Relaxed structures from a DFT study of Ti on Si's site near the interface of Si4O5N2 on Si(001)

They can include metastable forms and reference structures, such as a clean host or a free molecule. Learned potentials proposed many of the starting structures, and made any amorphous part.

A periodic cell (H6N22O54Si153Ti), relaxed in r2SCAN:
236
Lattice="11.5491 0 0 0 11.5491 0 -0.5436 -0.5228 28.8671" pbc="T T T"
O 10.917 7.352 0.202
O 3.303 11.338 0.326
O 0.39 11.379 0.315
Si 10.294 11.449 0.482
O 5.166 6.037 0.599
Si 4.946 11.266 0.629
Si 2.243 3.503 0.705
Si 9.216 3.851 0.709
Si 4.575 7.544 0.653
Si 5.226 3.297 0.844
Si 9.462 7.467 1.026
Si 2.274 7.576 1.018
Si 1.845 11.353 1.127
O 5.562 8.09 1.831
Si 9.53 1.776 1.86
Si 1.779 5.509 2.015
Si 9.535 9.606 1.96
Si 5.472 5.255 2.051
Si 5.483 1.464 2.15
Si 1.852 1.8 2.289
Si 9.335 5.562 2.298
Si 5.526 9.676 2.292
Si 1.81 9.416 2.373
Si 7.564 1.714 3.302
Si 11.346 1.859 3.433
Si 11.395 5.562 3.438
Si 7.604 9.669 3.401
Si 3.633 5.56 3.506
Si 7.354 5.638 3.471
Si 11.328 9.464 3.508
Si 3.711 1.714 3.668
Si 3.677 9.566 3.74
Si 7.476 7.639 4.736
Si 7.567 -0.068 4.849
Si 7.482 3.658 4.754
Si 11.345 7.508 4.813
Si 11.357 11.446 4.794
Si 3.693 3.691 4.926
Si 11.368 3.708 4.872
Si 3.686 7.514 4.876
Si 3.641 11.433 5.073
Si 9.399 7.54 6.144
Si 9.472 -0.107 6.205
Si 1.738 3.686 6.244
Si 5.632 3.676 6.232
Si 9.404 3.705 6.174
Si 1.724 7.54 6.189
Si 5.618 7.567 6.203
Si 5.648 11.418 6.25
Si 1.66 -0.114 6.263
Si 9.41 5.635 7.546
Si 1.699 9.476 7.543
Si 9.437 9.48 7.521
Si 1.715 1.783 7.618
Si 5.613 1.768 7.605
Si 9.446 1.795 7.578
Si 1.734 5.633 7.58
Si 5.638 5.632 7.561
Si 5.602 9.481 7.578
Si 3.668 1.755 8.929
Si 7.527 1.76 8.948
Si 3.686 5.636 8.919
Si 11.345 5.635 8.929
Si 3.633 9.498 8.886
Si 7.531 9.488 8.92
Si 11.349 9.486 8.911
Si 11.356 1.782 8.964
Si 7.525 5.634 8.953
Si -0.183 -0.159 10.315
Si 3.648 -0.164 10.291
Si 7.516 -0.159 10.323
Si -0.183 3.7 10.297
Si 3.674 3.681 10.263
Si 7.513 3.684 10.276
Si -0.182 7.587 10.276
Si 3.65 7.595 10.259
Si 7.525 7.582 10.286
Si 9.428 3.646 11.617
Si 1.762 3.66 11.637
Si 5.59 3.688 11.627
Si 9.455 7.605 11.631
Si 5.575 7.661 11.61
Si 1.754 -0.169 11.691
Si 5.557 -0.159 11.664
Si 9.447 -0.154 11.683
Si 1.739 7.557 11.656
Si 9.472 5.614 12.842
Si 5.53 5.696 12.847
Si 5.556 1.762 13.012
Si 1.746 5.587 12.964
Si 1.737 1.758 13.06
Si 9.434 1.763 13.053
Si 1.798 9.46 13.075
Si 5.608 9.523 13.109
Si 9.44 9.494 13.072
Si 7.507 5.776 14.042
Si -0.224 5.431 14.247
Si 3.687 5.674 14.306
Si -0.195 1.707 14.437
Si 7.471 1.728 14.377
Si 3.669 1.813 14.431
Si -0.158 9.411 14.387
Si 3.705 9.457 14.523
Si 7.547 9.623 14.512
Si 7.321 3.861 15.285
Si -0.135 7.359 15.52
Si 7.52 7.549 15.592
Si 3.603 3.807 15.74
Si -0.19 -0.249 15.792
Si 3.731 -0.102 15.807
Si -0.275 3.607 15.835
Si 3.728 7.473 15.87
Si 7.61 -0.015 16.047
Si 9.058 3.855 16.751
Si 5.611 4.448 16.792
Si 9.48 7.079 16.77
Si 1.678 6.871 16.913
Si 1.739 0.184 17.002
H 1.717 1.683 17.005
Si 5.772 6.799 16.951
Si 1.694 4.37 17.055
Si 5.571 -0.045 17.307
Si 9.67 -0.058 17.447
N 9.283 5.424 17.414
O 8.291 2.754 17.779
O 1.364 7.828 18.217
O 5.359 10.108 18.209
O 6.026 3.955 18.339
N 5.634 1.342 18.421
N 9.768 7.634 18.405
O 9.445 10.229 18.446
O 10.249 1.096 18.49
O 1.978 3.719 18.543
O 6.274 6.964 18.511
Si 6.882 2.599 18.596
Si 9.7 6.008 18.946
Si 1.836 -0.053 19.331
Si 9.372 8.934 19.41
O 11.129 5.448 19.465
N 3.547 -0.11 19.606
O 3.409 8.661 19.553
Si 4.42 9.935 19.55
Si 1.8 8.37 19.668
Si 4.522 1.315 19.785
N 1.037 1.49 19.925
Si 7.131 7.055 19.889
Si 10.86 1.318 19.995
Si 1.914 3.041 20.019
N 7.787 8.66 20.009
N 1.169 9.988 20
O 7.369 2.323 20.104
N 8.489 5.932 20.126
N 3.474 2.526 20.562
O 1.354 7.107 20.673
O 10.36 9.03 20.747
O 7.543 -0.304 20.79
O 10.093 2.51 20.788
Si 0.446 5.706 20.821
O 5.401 9.697 20.814
O 10.612 0.003 20.901
H 6.143 6.823 20.943
O 1.32 4.294 20.969
Si 7.007 9.74 21.066
Si -0.1 10.191 21.144
Si 7.019 1.177 21.221
N 5.343 1.139 21.339
Si 9.025 5.659 21.732
N 10.76 5.88 22.043
H 2.865 0.547 22.084
Si 3.864 1.618 22.069
Si 9.224 2.672 22.171
O 8.621 4.165 22.199
O 7.97 1.662 22.43
O 8.12 6.709 22.566
O 7.325 9.28 22.602
O 0.597 10.321 22.611
Si 7.252 7.829 23.327
O 10.2 2.396 23.408
O 5.668 7.432 23.375
O 3.955 2.055 23.64
Si 10.976 6.163 23.738
H 1.259 4.717 23.781
O 10.803 7.736 24.129
Si 1.038 10.87 24.098
N 0.893 5.491 24.322
O 3.269 8.132 24.314
O 2.522 -0.047 24.357
H 7.122 4.376 24.375
O 0.022 0.49 24.5
O 9.659 5.52 24.462
Si 4.732 7.526 24.691
Si 10.472 1.617 24.786
Si 3.59 1.055 24.915
N 7.856 7.764 24.93
N 0.904 9.496 25.094
N 7.139 4.967 25.196
Si 8.416 6.103 25.333
O 4.92 0.281 25.425
O 4.62 6.04 25.378
Si 10.928 8.791 25.361
O 9.798 9.94 25.413
O 9.187 0.924 25.497
Si 2.24 8.55 25.52
O 11.029 2.74 25.78
N 5.399 8.624 25.837
Si 1.394 5.614 25.975
Si 7.078 8.845 26.046
N 7.279 10.567 26.029
O 3.051 1.974 26.136
Si 5.754 5.163 26.179
O 1.897 7.129 26.209
Si 8.906 11.046 26.211
O 2.474 4.483 26.423
O 2.99 9.445 26.626
Si 5.939 -0.066 26.658
N 5.112 3.694 26.808
O 10.903 8.038 26.787
Si 3.418 3.304 27.029
N 0.072 5.414 27.033
N 8.919 6.197 26.955
Si 4.465 9.123 27.176
O 6.499 1.316 27.298
Ti -0.394 3.59 27.347
O 6.321 6.056 27.425
Si 10.497 6.612 27.459
O 7.479 8.402 27.565
O 9.253 -0.457 27.805
Si 6.095 2.767 27.935
N 5.114 10.555 27.893
Si 7.654 6.815 27.956
O 4.35 7.906 28.218
O 0.784 2.627 28.271
O 7.455 3.454 28.48
H 1.227 7.316 28.528
O 9.918 3.642 28.599
N 3.223 3.003 28.749

A periodic cell (H6N22O54Si153Ti), relaxed in r2SCAN:
236
Lattice="11.5491 0 0 0 11.5491 0 -0.5436 -0.5228 28.8671" pbc="T T T"
O 10.912 7.286 0.192
Si 2.105 3.252 0.331
O 0.38 11.348 0.34
O 3.284 11.312 0.346
Si 10.284 11.405 0.53
O 5.001 6.03 0.576
Si 4.524 7.576 0.648
Si 4.933 11.251 0.63
Si 9.286 3.751 0.654
Si 5.172 3.263 0.788
O 1.623 4.748 0.885
Si 9.462 7.438 1.016
Si 2.242 7.777 1.058
Si 1.832 11.374 1.162
O 5.551 8.067 1.818
Si 9.498 1.732 1.89
Si 5.362 5.231 2.006
Si 9.536 9.567 1.981
Si 5.476 1.462 2.133
Si 1.675 5.808 2.145
Si 1.822 1.853 2.218
Si 9.328 5.509 2.238
Si 5.527 9.655 2.286
Si 1.801 9.519 2.476
Si 7.539 1.697 3.315
Si 11.34 1.884 3.414
Si 7.313 5.596 3.391
Si 7.596 9.645 3.406
Si 3.589 5.579 3.528
Si 11.305 5.635 3.509
Si 3.68 1.744 3.618
Si 11.302 9.488 3.558
Si 3.704 9.583 3.773
Si 7.46 3.657 4.74
Si 7.461 7.596 4.706
Si 11.34 -0.063 4.808
Si 7.549 -0.084 4.854
Si 3.668 3.695 4.922
Si 11.353 3.727 4.871
Si 3.674 7.527 4.899
Si 11.3 7.552 4.883
Si 3.635 -0.073 5.063
Si 9.453 -0.089 6.214
Si 1.72 3.693 6.248
Si 5.614 3.68 6.226
Si 9.384 3.712 6.169
Si 1.71 7.549 6.211
Si 5.617 7.562 6.203
Si 9.351 7.553 6.175
Si 1.655 -0.102 6.261
Si 5.634 11.434 6.253
Si 9.412 9.499 7.535
Si 1.706 1.79 7.622
Si 5.609 1.78 7.611
Si 9.427 1.81 7.585
Si 1.727 5.636 7.59
Si 5.628 5.631 7.565
Si 9.396 5.636 7.554
Si 1.692 9.491 7.551
Si 5.593 9.486 7.571
Si 3.661 1.76 8.931
Si 3.68 5.639 8.927
Si 11.336 5.637 8.934
Si 3.629 9.501 8.887
Si 7.512 9.505 8.931
Si 11.337 9.492 8.913
Si 7.517 1.771 8.96
Si 11.345 1.787 8.965
Si 7.514 5.635 8.961
Si -0.19 -0.154 10.319
Si 3.647 -0.161 10.293
Si 7.507 -0.148 10.336
Si -0.186 3.701 10.301
Si 3.673 3.683 10.269
Si 7.509 3.691 10.288
Si -0.185 7.592 10.279
Si 3.646 7.601 10.265
Si 7.519 7.59 10.288
Si 9.427 3.649 11.623
Si 1.761 3.661 11.641
Si 5.587 3.689 11.636
Si 9.453 7.61 11.633
Si 5.572 7.665 11.616
Si 1.752 -0.168 11.692
Si 5.551 -0.155 11.673
Si 9.444 -0.151 11.69
Si 1.736 7.562 11.663
Si 9.474 5.618 12.845
Si 5.531 5.698 12.85
Si 5.559 1.764 13.021
Si 1.751 5.588 12.967
Si 1.742 1.757 13.063
Si 9.437 1.765 13.058
Si 1.796 9.465 13.085
Si 5.61 9.525 13.117
Si 9.443 9.496 13.079
Si 7.509 5.777 14.044
Si -0.219 5.436 14.245
Si 3.694 5.669 14.311
Si -0.189 1.707 14.439
Si 7.478 1.725 14.384
Si 3.674 1.811 14.437
Si -0.159 9.421 14.405
Si 3.709 9.455 14.529
Si 7.554 9.621 14.519
Si 7.33 3.859 15.286
Si -0.126 7.359 15.523
Si 7.528 7.545 15.596
Si 3.618 3.802 15.749
Si -0.186 -0.233 15.815
Si 3.743 -0.104 15.811
Si -0.261 3.61 15.828
Si 3.739 7.468 15.873
Si 7.632 -0.018 16.054
Si 9.076 3.852 16.74
Si 5.631 4.439 16.806
Si 9.489 7.071 16.77
Si 1.69 6.86 16.91
Si 1.756 0.188 17.008
H 1.737 1.686 17.016
Si 5.783 6.792 16.957
Si 1.706 4.362 17.056
Si 5.595 -0.053 17.298
N 9.294 5.416 17.412
Si 9.686 -0.041 17.491
O 8.321 2.743 17.764
O 1.383 7.814 18.216
O 5.386 10.099 18.2
O 6.062 3.944 18.349
N 5.669 1.336 18.41
N 9.778 7.621 18.404
O 1.981 3.704 18.543
O 6.286 6.963 18.516
O 9.469 10.221 18.457
O 10.242 1.096 18.57
Si 6.922 2.586 18.598
Si 9.711 5.996 18.946
Si 1.86 -0.062 19.333
Si 9.39 8.919 19.411
O 11.141 5.434 19.464
O 3.439 8.649 19.546
Si 4.447 9.926 19.54
N 3.576 -0.117 19.592
Si 1.829 8.355 19.663
Si 4.558 1.308 19.766
N 1.061 1.473 19.949
Si 7.145 7.047 19.893
Si 1.934 3.027 20.021
N 7.807 8.65 20.016
N 1.197 9.972 19.987
Si 10.887 1.296 20.067
O 7.435 2.299 20.097
N 8.499 5.916 20.127
N 3.502 2.513 20.546
O 1.376 7.093 20.668
O 10.39 8.992 20.737
O 7.586 -0.316 20.809
Si 0.461 5.694 20.819
O 5.426 9.699 20.808
O 10.655 -0.037 20.95
O 10.172 2.471 20.934
H 6.156 6.817 20.946
O 1.34 4.284 20.969
Si 7.03 9.734 21.071
Si -0.065 10.141 21.142
Si 7.071 1.172 21.227
N 5.389 1.141 21.314
Si 9.034 5.645 21.734
Si 3.901 1.592 22.039
N 10.77 5.871 22.038
H 2.914 0.51 22.053
O 8.634 4.155 22.218
Si 9.261 2.673 22.286
O 8.005 1.647 22.46
O 8.125 6.698 22.564
O 7.33 9.268 22.607
O 0.653 10.208 22.599
Si 7.255 7.815 23.328
O 5.669 7.418 23.377
O 3.995 2.012 23.608
O 10.158 2.499 23.611
Si 10.978 6.166 23.731
H 1.283 4.747 23.754
O 10.795 7.742 24.112
Si 1.045 10.814 24.072
O 2.528 -0.094 24.319
N 0.895 5.495 24.314
O 3.259 8.111 24.324
O -0.006 0.437 24.368
H 7.101 4.388 24.353
O 9.666 5.523 24.464
Si 4.731 7.52 24.691
Si 3.608 1.001 24.862
Si 10.561 1.595 24.887
N 7.861 7.755 24.93
N 0.899 9.474 25.117
N 7.13 4.971 25.178
Si 8.416 6.091 25.33
O 4.928 0.238 25.408
O 4.611 6.036 25.385
Si 10.921 8.768 25.37
Si 2.232 8.518 25.537
O 9.802 9.925 25.454
O 9.276 0.925 25.62
N 5.402 8.626 25.826
O -0.218 2.532 25.948
O 3.047 1.945 26.041
Si 1.376 5.588 25.973
Si 7.083 8.841 26.041
N 7.292 10.565 26.035
Si 5.753 5.159 26.172
O 1.902 7.093 26.234
Si 8.921 11.03 26.263
O 2.427 4.413 26.412
O 2.986 9.426 26.63
Si 5.941 -0.079 26.656
N 5.123 3.678 26.777
O 10.895 7.976 26.773
Si 3.441 3.248 26.947
N 0.056 5.355 27.019
N 8.898 6.164 26.958
Si 4.466 9.116 27.169
O 6.488 1.309 27.29
O 6.307 6.025 27.443
Si 10.486 6.548 27.446
Ti -0.132 3.494 27.468
O 7.468 8.385 27.559
Si 6.116 2.768 27.927
N 5.104 10.55 27.892
O 9.221 11.027 27.863
Si 7.643 6.8 27.955
O 4.36 7.893 28.202
O 7.512 3.426 28.441
N 3.199 2.82 28.616
O 10.06 3.243 28.562
H 1.141 7.47 28.58

A periodic cell (H6N22O54Si153Ti), relaxed in HSE06:
236
Lattice="11.5491 0 0 0 11.5491 0 -0.5436 -0.5228 28.8671" pbc="T T T"
O 10.924 7.333 0.198
O 0.391 11.378 0.348
O 3.302 11.33 0.352
Si 10.298 11.443 0.514
O 5.167 6.039 0.622
Si 4.944 11.258 0.642
Si 2.243 3.516 0.738
Si 9.222 3.834 0.702
Si 4.581 7.545 0.681
Si 5.198 3.294 0.853
Si 9.475 7.461 1.023
Si 2.281 7.57 1.051
Si 1.848 11.352 1.151
Si 9.545 1.774 1.881
O 5.567 8.088 1.856
Si 9.548 9.594 1.977
Si 5.472 5.249 2.064
Si 1.796 5.509 2.056
Si 5.48 1.461 2.16
Si 1.865 1.8 2.311
Si 9.358 5.55 2.29
Si 5.531 9.674 2.309
Si 1.815 9.415 2.396
Si 7.57 1.71 3.308
Si 7.614 9.661 3.411
Si 11.357 1.856 3.451
Si 3.649 5.559 3.533
Si 7.371 5.622 3.468
Si 11.403 5.557 3.457
Si 11.335 9.457 3.529
Si 3.721 1.708 3.689
Si 3.685 9.564 3.757
Si 7.488 7.626 4.738
Si 7.492 3.651 4.761
Si 11.353 7.501 4.83
Si 11.364 11.442 4.807
Si 7.575 -0.073 4.855
Si 3.705 3.686 4.943
Si 11.376 3.703 4.888
Si 3.696 7.513 4.894
Si 3.65 11.428 5.092
Si 9.478 -0.111 6.214
Si 5.645 3.671 6.244
Si 9.411 3.698 6.184
Si 1.732 7.535 6.202
Si 9.405 7.533 6.153
Si 5.633 7.561 6.211
Si 1.747 3.682 6.256
Si 1.666 11.43 6.275
Si 5.66 11.412 6.258
Si 9.444 9.475 7.527
Si 1.723 1.778 7.627
Si 5.625 1.762 7.613
Si 9.453 1.789 7.586
Si 1.743 5.629 7.591
Si 5.648 5.628 7.569
Si 9.417 5.629 7.554
Si 1.707 9.471 7.552
Si 5.615 9.475 7.585
Si 3.677 1.749 8.933
Si 3.696 5.632 8.925
Si 11.352 5.63 8.934
Si 3.643 9.493 8.889
Si 7.541 9.483 8.927
Si 11.356 9.482 8.916
Si 7.537 1.754 8.956
Si 11.364 1.777 8.97
Si 7.534 5.63 8.96
Si -0.175 -0.164 10.319
Si 3.657 -0.17 10.294
Si 7.525 -0.164 10.329
Si -0.175 3.695 10.299
Si 3.683 3.676 10.264
Si 7.522 3.679 10.278
Si -0.175 7.584 10.279
Si 3.658 7.592 10.263
Si 7.534 7.578 10.291
Si 9.436 3.642 11.617
Si 1.771 3.657 11.637
Si 5.598 3.681 11.625
Si 9.464 7.604 11.634
Si 5.582 7.658 11.611
Si 1.761 -0.173 11.692
Si 5.565 -0.165 11.666
Si 9.456 -0.158 11.687
Si 1.746 7.555 11.657
Si 9.482 5.61 12.839
Si 5.537 5.69 12.838
Si 5.565 1.757 13.011
Si 1.755 5.584 12.961
Si 1.745 1.755 13.057
Si 9.442 1.76 13.052
Si 1.804 9.456 13.077
Si 5.615 9.518 13.111
Si 9.447 9.491 13.076
Si 7.514 5.773 14.03
Si -0.215 5.43 14.243
Si 3.698 5.667 14.297
Si -0.187 1.708 14.433
Si 7.479 1.724 14.374
Si 3.677 1.809 14.425
Si -0.152 9.41 14.39
Si 3.712 9.451 14.521
Si 7.553 9.621 14.513
Si 7.33 3.86 15.275
Si -0.126 7.354 15.519
Si 7.529 7.538 15.579
Si 3.611 3.803 15.73
Si -0.187 -0.244 15.788
Si 3.733 -0.104 15.8
Si -0.269 3.61 15.827
Si 3.743 7.461 15.857
Si 7.612 -0.015 16.045
Si 9.062 3.855 16.745
Si 5.619 4.445 16.778
Si 9.483 7.067 16.762
Si 5.785 6.793 16.943
Si 1.694 6.859 16.899
Si 1.744 0.2 16.99
H 1.723 1.7 16.972
Si 1.703 4.364 17.044
Si 5.567 -0.04 17.304
Si 9.673 -0.055 17.446
N 9.29 5.419 17.415
O 8.287 2.748 17.759
O 1.399 7.811 18.208
O 5.356 10.117 18.204
O 6.028 3.947 18.322
N 5.629 1.346 18.413
N 9.758 7.633 18.393
O 9.449 10.224 18.428
O 10.247 1.088 18.502
O 1.979 3.718 18.534
O 6.291 6.967 18.499
Si 6.883 2.594 18.583
Si 9.697 6.014 18.945
Si 1.841 -0.046 19.318
Si 9.376 8.936 19.398
O 11.124 5.461 19.471
Si 4.424 9.945 19.547
N 3.549 -0.103 19.598
O 3.422 8.667 19.555
Si 1.817 8.368 19.656
Si 4.522 1.322 19.778
N 1.04 1.493 19.915
Si 7.139 7.068 19.881
Si 10.867 1.307 20.002
Si 1.913 3.046 20.011
N 7.794 8.672 20.006
N 1.181 9.987 19.974
O 7.375 2.314 20.086
N 8.492 5.947 20.129
N 3.47 2.526 20.558
O 1.36 7.113 20.665
O 10.377 9.028 20.721
O 7.545 -0.301 20.809
O 10.103 2.484 20.815
Si 0.448 5.717 20.819
O 5.407 9.709 20.806
O 10.64 -0.01 20.905
H 6.144 6.841 20.932
O 1.319 4.302 20.956
Si 7.009 9.744 21.067
Si -0.077 10.176 21.128
Si 7.017 1.184 21.213
N 5.343 1.152 21.325
Si 9.029 5.668 21.732
N 10.763 5.896 22.044
H 2.874 0.536 22.077
Si 3.864 1.615 22.062
Si 9.221 2.671 22.184
O 8.639 4.169 22.185
O 7.952 1.681 22.426
O 8.109 6.704 22.568
O 7.315 9.27 22.598
O 0.633 10.283 22.59
Si 7.24 7.824 23.326
O 10.162 2.4 23.447
O 5.658 7.43 23.382
O 3.958 2.043 23.634
Si 10.969 6.171 23.741
H 1.266 4.742 23.766
O 10.794 7.739 24.144
Si 1.041 10.85 24.079
N 0.882 5.492 24.324
O 3.27 8.118 24.331
O 2.508 -0.037 24.355
O -0.011 0.448 24.437
H 7.12 4.373 24.39
O 9.649 5.529 24.455
Si 4.735 7.521 24.706
Si 10.479 1.59 24.794
Si 3.588 1.053 24.913
N 7.841 7.764 24.93
N 0.909 9.487 25.092
N 7.141 4.965 25.207
Si 8.411 6.111 25.331
O 4.909 0.27 25.432
O 4.632 6.039 25.393
Si 10.934 8.786 25.378
O 9.209 0.909 25.539
Si 2.238 8.533 25.531
O 9.797 9.922 25.462
O -0.447 2.675 25.788
N 5.394 8.623 25.851
Si 1.384 5.603 25.975
N 7.277 10.567 26.048
O 3.062 1.978 26.133
Si 7.072 8.845 26.054
Si 5.761 5.162 26.195
O 1.89 7.113 26.215
Si 8.907 11.035 26.249
O 2.465 4.473 26.419
O 2.984 9.421 26.643
Si 5.927 -0.071 26.667
N 5.108 3.699 26.826
O 10.931 8.019 26.795
N 8.923 6.212 26.947
Si 3.415 3.306 27.033
N 0.059 5.385 27.026
Si 4.46 9.115 27.193
O 6.475 1.314 27.306
Ti -0.395 3.564 27.333
O 6.333 6.048 27.441
Si 10.503 6.598 27.457
O 7.477 8.4 27.567
O 9.244 -0.47 27.843
N 5.104 10.551 27.904
Si 6.069 2.757 27.954
Si 7.664 6.817 27.955
O 4.352 7.911 28.249
O 0.741 2.658 28.34
O 9.846 3.592 28.493
O 7.404 3.435 28.551
H 1.235 7.282 28.556
N 3.203 3.008 28.752

A periodic cell (H6N22O54Si153Ti, charge -1, net moment 1 μB), relaxed in HSE06:
236
Lattice="11.5491 0 0 0 11.5491 0 -0.5436 -0.5228 28.8671" pbc="T T T"
O 10.92 7.356 0.202
O 3.302 11.327 0.365
O 0.389 11.353 0.379
Si 10.3 11.454 0.536
O 5.167 6.048 0.623
Si 4.944 11.269 0.644
Si 2.192 3.408 0.692
Si 9.273 3.889 0.71
Si 4.565 7.549 0.678
Si 5.179 3.316 0.834
Si 2.26 7.543 1.04
Si 9.477 7.462 1.022
Si 1.849 11.343 1.17
Si 9.562 1.804 1.875
O 5.545 8.093 1.861
Si 1.751 5.457 1.999
Si 9.542 9.595 1.982
Si 5.483 1.483 2.15
Si 5.444 5.256 2.069
Si 9.301 5.571 2.324
Si 5.524 9.678 2.312
Si 1.889 1.776 2.354
Si 1.813 9.392 2.392
Si 7.579 1.722 3.296
Si 11.379 5.559 3.439
Si 7.607 9.663 3.415
Si 11.363 1.852 3.457
Si 3.596 5.549 3.505
Si 7.328 5.644 3.495
Si 11.331 9.455 3.53
Si 3.743 1.694 3.711
Si 3.677 9.555 3.76
Si 7.57 -0.063 4.849
Si 7.482 3.656 4.761
Si 11.345 7.495 4.825
Si 7.464 7.64 4.757
Si 11.362 11.44 4.809
Si 3.7 3.689 4.937
Si 11.37 3.71 4.881
Si 3.68 7.498 4.885
Si 3.657 11.415 5.104
Si 9.473 -0.113 6.21
Si 5.637 3.674 6.243
Si 9.405 3.701 6.179
Si 1.722 7.535 6.2
Si 9.396 7.533 6.151
Si 5.61 7.562 6.219
Si 1.741 3.684 6.251
Si 1.665 11.429 6.275
Si 5.664 11.405 6.267
Si 9.437 9.474 7.525
Si 1.718 1.78 7.624
Si 5.616 1.762 7.611
Si 9.448 1.79 7.58
Si 1.74 5.628 7.588
Si 5.642 5.627 7.573
Si 9.411 5.629 7.552
Si 1.703 9.47 7.552
Si 5.606 9.472 7.595
Si 3.671 1.749 8.933
Si 3.69 5.632 8.927
Si 11.348 5.63 8.932
Si 3.635 9.495 8.894
Si 7.537 9.478 8.929
Si 11.35 9.482 8.914
Si 7.532 1.753 8.951
Si 11.358 1.777 8.965
Si 7.53 5.629 8.96
Si -0.18 -0.164 10.317
Si 3.65 -0.169 10.297
Si 7.52 -0.166 10.326
Si -0.179 3.694 10.296
Si 3.679 3.675 10.264
Si 7.519 3.677 10.275
Si -0.178 7.583 10.277
Si 3.654 7.592 10.265
Si 7.532 7.575 10.294
Si 9.433 3.64 11.614
Si 1.767 3.655 11.635
Si 5.596 3.679 11.622
Si 9.463 7.602 11.635
Si 5.579 7.657 11.611
Si 1.755 -0.173 11.694
Si 5.562 -0.167 11.665
Si 9.451 -0.16 11.685
Si 1.741 7.554 11.658
Si 9.48 5.607 12.837
Si 5.536 5.687 12.835
Si 5.564 1.756 13.008
Si 9.439 1.759 13.05
Si 1.752 5.582 12.96
Si 1.741 1.754 13.057
Si 1.798 9.456 13.079
Si 5.614 9.517 13.111
Si 9.445 9.49 13.076
Si 7.512 5.771 14.027
Si -0.217 5.427 14.241
Si 3.698 5.663 14.294
Si -0.191 1.706 14.431
Si 7.478 1.722 14.374
Si 3.676 1.807 14.421
Si -0.156 9.41 14.395
Si 3.71 9.449 14.519
Si 7.553 9.619 14.514
Si 7.331 3.859 15.273
Si -0.128 7.35 15.517
Si 7.531 7.535 15.577
Si 3.611 3.8 15.727
Si -0.19 -0.24 15.792
Si 3.733 -0.105 15.796
Si -0.271 3.607 15.825
Si 3.745 7.457 15.853
Si 7.614 -0.016 16.047
Si 9.062 3.852 16.743
Si 5.62 4.444 16.775
Si 9.484 7.059 16.763
Si 1.697 6.849 16.891
Si 5.789 6.791 16.943
Si 1.745 0.206 16.985
H 1.724 1.705 16.957
Si 1.703 4.356 17.041
Si 5.567 -0.041 17.299
N 9.291 5.413 17.417
Si 9.674 -0.052 17.458
O 8.285 2.741 17.75
O 1.408 7.8 18.198
O 5.357 10.114 18.195
O 6.03 3.946 18.317
N 5.627 1.346 18.404
N 9.76 7.628 18.388
O 9.452 10.215 18.422
O 10.238 1.081 18.527
O 1.979 3.709 18.529
O 6.297 6.966 18.496
Si 6.882 2.591 18.579
Si 9.698 6.011 18.95
Si 1.84 -0.048 19.31
Si 9.38 8.929 19.396
O 11.125 5.46 19.473
O 3.429 8.66 19.547
Si 4.427 9.942 19.541
N 3.55 -0.108 19.586
Si 1.823 8.36 19.645
Si 4.521 1.319 19.773
N 1.039 1.486 19.915
Si 7.142 7.068 19.884
N 1.181 9.977 19.941
Si 10.867 1.294 20.029
Si 1.911 3.041 20.011
N 7.797 8.674 20.001
O 7.375 2.315 20.079
N 8.493 5.95 20.13
N 3.47 2.52 20.551
O 1.365 7.108 20.654
O 10.388 9.011 20.709
O 7.55 -0.294 20.794
O 10.105 2.464 20.848
Si 0.445 5.716 20.828
O 5.413 9.713 20.796
O 10.661 -0.032 20.922
O 1.316 4.297 20.949
H 6.136 6.845 20.925
Si 7.016 9.75 21.062
Si -0.056 10.15 21.122
Si 7.021 1.187 21.21
N 5.345 1.148 21.313
Si 9.029 5.677 21.743
N 10.762 5.906 22.047
H 2.882 0.524 22.065
Si 3.867 1.608 22.058
Si 9.216 2.679 22.216
O 8.626 4.174 22.169
O 7.943 1.684 22.428
O 8.099 6.727 22.548
O 7.323 9.288 22.592
O 0.701 10.208 22.555
Si 7.243 7.843 23.33
O 5.659 7.461 23.377
O 10.128 2.449 23.495
O 3.966 2.035 23.624
H 1.167 4.655 23.823
Si 10.975 6.177 23.756
Si 1.036 10.831 24.049
O 10.799 7.744 24.165
O 2.482 -0.015 24.349
O -0.084 0.389 24.267
N 0.893 5.5 24.307
O 3.281 8.156 24.324
H 7.123 4.383 24.403
O 9.627 5.542 24.425
Si 4.739 7.55 24.706
Si 10.559 1.604 24.803
Si 3.582 1.053 24.911
N 7.845 7.785 24.928
N 0.907 9.498 25.097
N 7.137 4.992 25.207
Si 8.415 6.126 25.336
O 4.899 0.254 25.421
O 4.641 6.07 25.392
Si 10.936 8.791 25.407
Si 2.238 8.541 25.529
O 9.798 9.932 25.48
O 9.291 0.944 25.599
O -0.184 2.6 25.719
N 5.404 8.649 25.853
Si 1.361 5.602 25.985
N 7.292 10.6 26.047
O 3.086 1.992 26.122
Si 7.086 8.874 26.054
Si 5.762 5.189 26.2
O 1.899 7.117 26.189
Si 8.931 11.064 26.268
O 2.493 4.501 26.402
O 2.986 9.429 26.642
Si 5.924 -0.06 26.663
N 5.119 3.724 26.833
O 10.928 8.035 26.821
N 8.921 6.235 26.945
Si 3.418 3.326 27.02
N 0.049 5.395 26.998
Si 4.461 9.126 27.195
O 6.446 1.33 27.3
Ti -0.375 3.467 27.36
O 6.333 6.075 27.446
Si 10.52 6.579 27.458
O 7.48 8.426 27.568
O 9.238 -0.474 27.868
N 5.104 10.561 27.907
Si 6.098 2.786 27.954
Si 7.672 6.841 27.951
O 4.348 7.926 28.255
O 0.635 2.334 28.457
O 7.493 3.399 28.487
H 1.234 7.304 28.547
N 3.179 3.003 28.73
O 10.005 3.818 28.762
